Computed values

Within HSE06 ΔSCF on r2SCAN+rVV10 geometries, a C atom (bonded to 3 H and O; one of 4 alike) of intact adsorbed Hf(OMe)4 on hydroxylated monoclinic ZrO2(-111), with 4.5 bridging OH per nm² (coverage 0.75 per nm²) (remark: its lab check passed, but had no case like this; a bond of the surface opens) is found to have a C 1s binding energy (referenced to the vacuum level of the adsorbate-free surface, calibrated to one measured line) of 291.29 eV.
Within PBEsol ΔSCF on r2SCAN+rVV10 geometries, a C atom (in C3H9Si; bonded to 3 H and Si; one of 3 alike) of reacted SiMe3Cl (split into C3H9Si (on F) and Cl (on Zn)) on wurtzite ZnO(10-10) bearing 11.9 F per nm² after fluorination (coverage 0.75 per nm²) (remark: its lab check passed, but had no case like this; the surface is metastable, as it has a lower form; other products may be lower) is found to have a C 1s binding energy (referenced to the vacuum level of the adsorbate-free surface, calibrated to one measured line) of 289.93 eV.
Within RPBE ΔSCF on r2SCAN+rVV10 geometries, a C atom (bonded to H, 2 C and Zr) of intact adsorbed ZrCp(NMe2)3 on adsorbate-free (111) surface of CoSi2 with Si/Co/Si as its top three atomic layers (coverage 0.91 per nm²) (remark: its lab check passed, but had no case like this; partly dissociated, with a bond stretched by over 18%; a charge-transfer final state, so the main line may lie higher) is found to have a C 1s binding energy (referenced to the Fermi level, calibrated to one measured line) of 283.94 eV.
Within PBEsol ΔSCF on r2SCAN+rVV10 geometries, a C atom (bonded to 3 C and O) of intact adsorbed tBuOH on adsorbate-free Mo(110) (coverage 0.89 per nm²) (remark: its lab check passed, but had no case like this) is found to have a C 1s binding energy (referenced to the Fermi level, calibrated to one measured line) of 287.06 eV.
Within RPBE ΔSCF on r2SCAN+rVV10 geometries, a C atom (in C2H5; bonded to 3 H and C, and to Ta of the surface) of reacted ZnEt2 (split into C2H5Zn (on Ta) and C2H5 (on Ta)) on adsorbate-free Ta(110) (coverage 0.81 per nm²) (remark: its lab check passed, but had no case like this; other products may be lower) is found to have a C 1s binding energy (referenced to the Fermi level, calibrated to one measured line) of 284.98 eV.
Within HSE06 ΔSCF on r2SCAN+rVV10 geometries, a C atom (in CHO2; bonded to H and 2 O) of the adsorbed product of the step OH* + HCOOH → O2CH* + H2O on β-phase Ga2O3 (010) facet with a hydroxyl layer of 5.8 terminally bound and 5.8 bridge-bonded OH per nm² (coverage 0.73 per nm²) (remark: its lab check passed, but had no case like this; the product may have lower forms; less sure, as electrons probably drifted into a level that the hole pulls down) is found to have a C 1s binding energy (referenced to the vacuum level of the adsorbate-free surface, calibrated to one measured line) of 294.18 eV.
Within r2SCAN ΔSCF on r2SCAN+rVV10 geometries, a C atom (bonded to 3 H and C; C-C 1.52 Å) of intact adsorbed Ru(EtCp)2 on a-HfO2 (6.7 F/nm²) (coverage 0.84 per nm²) (remark: its lab check passed, but had no case like this; one small patch, and a learned potential made the glass; the surface is metastable, as it has a lower form) is found to have a C 1s binding energy (referenced to the vacuum level of the adsorbate-free surface, calibrated to one measured line) of 290.02 eV.
Within r2SCAN ΔSCF on r2SCAN+rVV10 geometries, a surface C atom (bonded to 3 H, and to C of the adsorbate; 2.0 Å above the adsorbate-free surface's top heavy atom) beside reacted NiCp2 (turned into C11H13Ni (with CH3 from the slab, on Si)) on trimethylsilylated α-cristobalite SiO2(101) (2.4 OSiMe3/nm², 2.4 OH/nm²) (coverage 0.61 per nm²) (remark: its lab check passed, but had no case like this; one of several forms of this termination; other products may be lower) is found to have a C 1s binding energy (referenced to the vacuum level of the adsorbate-free surface, calibrated to one measured line) of 289.44 eV.
Within HSE06 ΔSCF on r2SCAN+rVV10 geometries, a C atom (bonded to 3 H and N; C-N 1.49 Å; one of 7 alike) of intact adsorbed Sn(NMe2)4 on bare β-Si3N4(0001) (coverage 0.67 per nm²) (remark: its lab check passed, but had no case like this; the surface is metastable, as it has a lower form) is found to have a C 1s binding energy (referenced to the vacuum level of the adsorbate-free surface, calibrated to one measured line) of 291.55 eV.
Within PBEsol ΔSCF on r2SCAN+rVV10 geometries, a C atom (in C4H10Al; bonded to 3 H and C; C-C 1.54 Å) of reacted AlEt3 (split into C4H10Al (on Al and N) and C2H5 (on Al)) on pristine AlN (10-10) facet (coverage 1.08 per nm²) (remark: its lab check passed, but had no case like this; other products may be lower) is found to have a C 1s binding energy (referenced to the vacuum level of the adsorbate-free surface, calibrated to one measured line) of 290.33 eV.
Within PBEsol ΔSCF on r2SCAN+rVV10 geometries, a C atom (in C4H10AlO; bonded to 3 H and C; one of 2 alike) of reacted AlMe2(OiPr) (split into C4H10AlO (on Ga and N) and CH3 (on Ga)) on pristine GaN (10-10) facet (coverage 1.01 per nm²) (remark: its lab check passed, but had no case like this; other products may be lower) is found to have a C 1s binding energy (referenced to the vacuum level of the adsorbate-free surface, calibrated to one measured line) of 289.72 eV.
Within PBEsol ΔSCF on r2SCAN+rVV10 geometries, a C atom (bonded to O and 2 C, and to Cu of the surface; C-O 1.32 Å, C-C 1.39 to 1.52 Å, C-surface Cu 2.28 Å) of intact adsorbed hexafluoroacetylacetone (enol) on adsorbate-free Cu(100) (coverage 0.99 per nm²) (remark: its lab check passed, but had no case like this) is found to have a C 1s binding energy (referenced to the Fermi level, calibrated to one measured line) of 285.77 eV.
A C atom (bonded to 3 H and N; one of 8 alike) of intact adsorbed Zr(NMe2)4 on pristine MgO (100) facet (coverage 0.71 per nm²) was studied in PBEsol ΔSCF on r2SCAN+rVV10 geometries (remark: its lab check passed, but had no case like this), where its C 1s binding energy (referenced to the vacuum level of the adsorbate-free surface, calibrated to one measured line) equals 290.01 eV.
A C atom (bonded to 3 H and C; one of 8 alike) of intact adsorbed Ta(NtBu)(NEt2)3 on bare C54-TiSi2(001) (coverage 0.64 per nm²) was studied in PBEsol ΔSCF on r2SCAN+rVV10 geometries (remark: its lab check passed, but had no case like this; the thin slab distorts; the surface is metastable, as it has a lower form; partly dissociated, with a bond stretched by over 18%; at best metastable, as a reacted form is lower; a bond of the surface opens; the hole is probably overscreened in this small cell; a charge-transfer final state, so the main line may lie higher), where its C 1s binding energy (referenced to the Fermi level, calibrated to one measured line) equals 285.57 eV.
Within r2SCAN ΔSCF on r2SCAN+rVV10 geometries, a C atom (in C6MoO6; bonded to O and Mo; one of 2 alike) of reacted Mo(CO)6 (split into C5MoO5 (on Ta) and CO (on Ta)) on bare θ-TaN(0001), ending in Ta (coverage 1.12 per nm²) (remark: its lab check passed, but had no case like this; the surface is metastable, as it has a lower form; other products may be lower) is found to have a C 1s binding energy (referenced to the Fermi level, calibrated to one measured line) of 285.63 eV.
Within HSE06 ΔSCF on r2SCAN+rVV10 geometries, a C atom (in C12H29N3Ta; bonded to 2 H, N and C; one of 4 alike) of reacted Ta(NtBu)(NEt2)3 (split into C12H29N3Ta (on Si) and C4H10N (on Si)) on bare Si(100) slab with p(2×2) dimer buckling (coverage 0.42 per nm²) (remark: its lab check passed, but had no case like this; other products may be lower) is found to have a C 1s binding energy (referenced to the vacuum level of the adsorbate-free surface, calibrated to one measured line) of 291.45 eV.